## Rh2RbAs2 (space group I4/mmm)
r2SCAN results
rigidity modulus: 34 GPa
Young's modulus: 83 GPa

## Al2InF9 (space group P-3c1)
r2SCAN results
rigidity modulus: 46 GPa
Young's modulus: 99 GPa

## CeNiTeO6 (space group P42nm)
r2SCAN+U results
rigidity modulus: 57 GPa
Young's modulus: 153 GPa

## B1 SrS
r2SCAN results
rigidity modulus: 35 GPa
Young's modulus: 86 GPa

## ZnCu2SiTeSe3 (space group P1)
r2SCAN+rVV10 results
rigidity modulus: 30 GPa
Young's modulus: 80 GPa

## CdBaGeTe4 (space group Ama2)
r2SCAN+rVV10 results
rigidity modulus: 13 GPa
Young's modulus: 33 GPa

## K2CN2 (space group C2/m)
r2SCAN+rVV10 results
rigidity modulus: 15 GPa
Young's modulus: 39 GPa

## Pt3GdSi (space group P4mm)
r2SCAN+rVV10 results
rigidity modulus: 75 GPa
Young's modulus: 197 GPa

## K2NiF4-type MgRb2F4 (space group I4/mmm)
r2SCAN results
rigidity modulus: 22.9 GPa
Young's modulus: 59.1 GPa

## ordered Mg0.5Cd0.5Te0.5Se0.5 (space group R3m)
r2SCAN results
rigidity modulus: 15 GPa
Young's modulus: 41 GPa

## NiSc3C4 (space group Immm)
r2SCAN results
rigidity modulus: 132 GPa
Young's modulus: 320 GPa

## ZrSc4N5 (space group Immm)
r2SCAN results
rigidity modulus: 174 GPa
Young's modulus: 414 GPa

## MnCd2S3 (space group Cm)
r2SCAN results
rigidity modulus: 17 GPa
Young's modulus: 47 GPa

## CdNpO4 (space group Cmmm)
r2SCAN results
rigidity modulus: 41 GPa
Young's modulus: 111 GPa

## gamma-BeNa2F4 (space group Pnma)
r2SCAN+rVV10 results
rigidity modulus: 23 GPa
Young's modulus: 59 GPa

## BaRhCd (space group Pnma)
r2SCAN results
rigidity modulus: 19 GPa
Young's modulus: 51 GPa

## Sn2CaAs2 (space group R-3m)
r2SCAN+rVV10 results
rigidity modulus: 36 GPa
Young's modulus: 86 GPa

## orthorhombic perovskite CrScO3
r2SCAN+U results
rigidity modulus: 107 GPa
Young's modulus: 275 GPa

## RbSeO2F (space group Pnma)
r2SCAN+rVV10 results
rigidity modulus: 11 GPa
Young's modulus: 29 GPa

## VNbC (space group P3m1)
r2SCAN results
rigidity modulus: 81 GPa
Young's modulus: 217 GPa

## As2Te2S (space group R-3m)
r2SCAN+rVV10 results
rigidity modulus: 23 GPa
Young's modulus: 58 GPa

## Gd4Te7 (space group P-4m2)
r2SCAN+rVV10 results
rigidity modulus: 30 GPa
Young's modulus: 76 GPa

## VBa2O4 (space group P21/c)
r2SCAN+U results
rigidity modulus: 33 GPa
Young's modulus: 85 GPa

## Cd3Te2S (space group P3m1)
r2SCAN results
rigidity modulus: 15 GPa
Young's modulus: 40 GPa